Formula	Symmetry	Case	expt.	Functional	Remark	Result
GaVO4	P2/c	-	-	r2SCAN	-	E_onset (α = 10 μm⁻¹) 2.397 eV; 589 nm reflectivity 28.68 %; n at 589 nm 3.301; imaginary refractive index (589 nm) 0.130; n at 193 nm 2.137; imaginary refractive index (193 nm) 1.263
CTe2	Pnma	-	-	rVV10	-	average volume per atom 33 Å^3/atom
rhombohedral CdAl4Sb4Se	No. 160	-1.2% [11-20] uniaxial strain	-	TASK	-	calculated smallest valence-to-conduction band gap at the same k-point 1.876 eV
monoclinic C28H16N2	No. 15	P = 6 GPa	-	rVV10	without LO-TO splitting	maximum zone-center phonon frequency (no LO-TO splitting) 3213 cm^-1
HgTe	P3221	-1.2% uniaxial strain along [0001]	unstrained HgTe (F-43m): refractive index = 3.7	HSE06	-	E_onset (α = 10 μm⁻¹) 2.368 eV; 589 nm reflectivity 35.76 %; n at 589 nm 3.968; imaginary refractive index (589 nm) 0.156; n at 193 nm 1.073; imaginary refractive index (193 nm) 1.683
CdSbO2F	P21/m	-	-	rev-vdW-DF2	-	hole effective mass m_h* harmonically averaged over directions 0.927 m_e
Hf2CAs	P63/mmc	+2% biaxial strain in the (0001) plane	-	r2SCAN	-	DOS near E_F (about ±0.2 eV) 0.402 states/eV per atom; strain energy 12.44 meV atom⁻¹; mean in-plane stress σ_∥ (positive = tensile) 6.064 GPa
orthorhombic Zr3AlN	No. 63	-	-	PBEsol	-	average volume per atom 17 Å^3/atom
triclinic Hg2SnGeAs3P	No. 1	-	-	PET-MAD-S 1.6 (machine-learned potential)	-	ΔH_f 0.0 eV atom⁻¹
tetragonal Mn2Co4AlGe	No. 123	-	-	PET-OMat-S (machine-learned potential)	-	lowest q = 0 optical phonon frequency ν_opt (minus sign if imaginary) 145.9 cm^-1
Cs2InBiBr6	Fm-3m	-1% biaxial strain in the (001) plane	-	evGW0@PBEsol	-	calculated smallest valence-to-conduction band gap at the same k-point 1.392 eV
monoclinic Cd4SnSiO8	No. 10	-	-	HSE06@PBE	-	calculated smallest valence-to-conduction band gap at the same k-point 2.264 eV